Simulation summary

We ran the study of a defect in HSE06 (with r²SCAN's lattice and size correction) on the point defect N_i in MgGa2SiN4 (I-42m) and found that its EC − ED (HSE06) is 2.36 eV, its HSE06 acceptor ionisation energy of the defect, measured from the top of the valence band is 3.03 eV and its deepest defect level from the nearest band edge (HSE06) is 1.83 eV.

We ran the study of a defect in HSE06 (in r²SCAN+rVV10's lattice) on the point defect H_i in realgar (tetraarsenic tetrasulfide) and found that its EC − ED (HSE06) is 1.28 eV, its HSE06 acceptor ionisation energy of the defect, measured from the top of the valence band is 1.71 eV, its deepest defect level from the nearest band edge (HSE06) is 1.28 eV and its HSE06 defect formation energy of interstitial hydrogen in the +1 charge state (Fermi level at the VBM, H2 gas reservoir) is 0.06 eV.